With r2SCAN meta-GGA, we obtain for GaPdNi in No. 62 an Im ε_inter at ħω = 3 eV of 11 and an Im ε_inter at ħω = 5 eV of 7.1.

Calculations on PtZr5Sb3 in No. 193 with r2SCAN meta-GGA yield an Im ε_inter at ħω = 3 eV of 13 and an Im ε_inter at ħω = 5 eV of 14.

Calculations on AuPd2Mg3La3 in No. 189 with r2SCAN meta-GGA yield an Im ε_inter at ħω = 0.5 eV of 86, an Im ε_inter at ħω = 0.75 eV of 52, an Im ε_inter at ħω = 1 eV of 35, an Im ε_inter at ħω = 1.25 eV of 21, an Im ε_inter at ħω = 1.5 eV of 24 and an Im ε_inter at ħω = 2 eV of 14.

With r2SCAN meta-GGA, we obtain for InIrRhTi in No. 119 an Im ε_inter at ħω = 3 eV of 25 and an Im ε_inter at ħω = 5 eV of 9.0.

With r2SCAN meta-GGA, we obtain for Al12Ni in No. 204 an Im ε_inter at ħω = 0.5 eV of 188, an Im ε_inter at ħω = 0.75 eV of 116, an Im ε_inter at ħω = 1 eV of 95, an Im ε_inter at ħω = 1.25 eV of 87, an Im ε_inter at ħω = 1.5 eV of 66 and an Im ε_inter at ħω = 2 eV of 31.

With r²SCAN+rVV10, we obtain for Y3Te2Se in No. 139 an Im ε_inter at ħω = 0.5 eV of 23, an Im ε_inter at ħω = 0.75 eV of 14, an Im ε_inter at ħω = 1 eV of 19, an Im ε_inter at ħω = 1.25 eV of 14, an Im ε_inter at ħω = 1.5 eV of 11 and an Im ε_inter at ħω = 2 eV of 4.1.

Calculations on La2IrPd in Amm2 with r2SCAN meta-GGA yield an Im ε_inter at ħω = 3 eV of 16 and an Im ε_inter at ħω = 5 eV of 7.7.

Calculations on Y3Mg3Pt2Cu in P-62m with r2SCAN meta-GGA yield an Im ε_inter at ħω = 3 eV of 8.7 and an Im ε_inter at ħω = 5 eV of 5.4.

Calculations on Al4Mg3Ge2 in No. 189 with r2SCAN meta-GGA yield an Im ε_inter at ħω = 0.5 eV of 50, an Im ε_inter at ħω = 0.75 eV of 19, an Im ε_inter at ħω = 1 eV of 18, an Im ε_inter at ħω = 1.25 eV of 32, an Im ε_inter at ħω = 1.5 eV of 39 and an Im ε_inter at ħω = 2 eV of 44.

Calculations on DyPt2In in P63/mmc with r2SCAN meta-GGA yield an Im ε_inter at ħω = 3 eV of 10 and an Im ε_inter at ħω = 5 eV of 7.8.

Calculations on ZrYSi2 in No. 26 with r2SCAN meta-GGA yield an Im ε_inter at ħω = 3 eV of 15 and an Im ε_inter at ħω = 5 eV of 10.

Calculations on Ga3Al5 in Cmmm with r2SCAN meta-GGA yield an Im ε_inter at ħω = 3 eV of 5.2 and an Im ε_inter at ħω = 5 eV of 1.0.

Calculations on ScRh2IrB in P4/mmm with r2SCAN meta-GGA yield an Im ε_inter at ħω = 3 eV of 20 and an Im ε_inter at ħω = 5 eV of 10.

With r²SCAN+rVV10, we obtain for Bi4Au2Pd in No. 12 an Im ε_inter at ħω = 3 eV of 10 and an Im ε_inter at ħω = 5 eV of 4.5.

With r2SCAN meta-GGA, we obtain for In6Pd4Ba in No. 121 an Im ε_inter at ħω = 0.5 eV of 39, an Im ε_inter at ħω = 0.75 eV of 26, an Im ε_inter at ħω = 1 eV of 22, an Im ε_inter at ħω = 1.25 eV of 37, an Im ε_inter at ħω = 1.5 eV of 28 and an Im ε_inter at ħω = 2 eV of 28.

With r2SCAN meta-GGA, we obtain for FeCu3S8 in No. 148 an Im ε_inter at ħω = 0.5 eV of 32, an Im ε_inter at ħω = 0.75 eV of 14, an Im ε_inter at ħω = 1 eV of 4.9, an Im ε_inter at ħω = 1.25 eV of 5.5, an Im ε_inter at ħω = 1.5 eV of 6.5 and an Im ε_inter at ħω = 2 eV of 6.7.